Calculated properties

PBE0-D3(BJ)//ωB97X-D3(BJ) run on the gas-phase dissociative electron attachment e⁻ + ScCp2H → ScCp2⁻ + H (remark: not checked against measurements; a ground state's spin is unsure) finished: thermochemical reaction threshold ΔE(0 K) = 2.64 eV
PBE0-D3(BJ)//ωB97X-D3(BJ) run on gas-phase dissociative ionization e⁻ + Cu(acac)(C2Me2) → Cu(C2Me2)⁺ + acac + 2 e⁻, C2Me2: 2-butyne, acac: acetylacetonato (remark: not checked against measurements) finished: thermochemical reaction threshold ΔE(0 K) = 10.19 eV
B2GP-PLYP-D3(BJ)//ωB97X-D3(BJ) run on gas-phase dissociative ionization e⁻ + Ru(vtms)(CO)4 → Ru(CO)4⁺ + SiMe3(vinyl) + 2 e⁻, vtms: vinyltrimethylsilane (remark: not checked against measurements) finished: thermochemical reaction threshold ΔE(0 K) = 9.17 eV
r2SCAN-D4//ωB97X-D3(BJ) run on gas-phase dissociative ionization e⁻ + Co(CO)2(NO)(NMe3) → Co(CO)(NO)(NMe3) + CO⁺ + 2 e⁻ (remark: not checked against measurements) finished: thermochemical reaction threshold ΔE(0 K) = 15.54 eV